At the DFT-LDA level, Cs2Rb2KCuAs2 (space group No. 166) shows a computed smallest direct gap of 0.453 eV.

At the optB88-vdW level, Y3Ru2Zn4 (space group C2/m) (+3% biaxial strain in the (001) plane, other dimensions held) shows a density of states within about 0.2 eV of the Fermi level of 0.627 states/eV per atom.

At the SevenNet-0 (machine-learned potential) level, La3Zn2Ga4 (space group No. 12) shows a bulk modulus of 56 GPa.

At the PET-MAD-S 1.6 (machine-learned potential) level, Ca4As2BrI (space group No. 166) shows an elastic constant C44 of 20.37 GPa, a Poisson's ratio (Hill average) of 0.243, a longitudinal speed of sound in a polycrystal of 4.111 km/s, a transverse speed of sound in a polycrystal of 2.396 km/s and an elastic Debye temperature of 255.4 K.